{"compound": "bare Ir(111)", "system": "Cl atom (bonded to 3 Ir of the surface) of adsorbed atomic Cl, coverage 0.98 per nm²", "method": "r²SCAN+rVV10", "shortest Cl(adsorbate)–Ir(surface) bond length [Å]": 2.47, "longest Cl–Ir(surf) bond length [Å]": 2.48, "Δz above the uppermost heavy atom of the adsorbate-free surface [Å]": 1.9}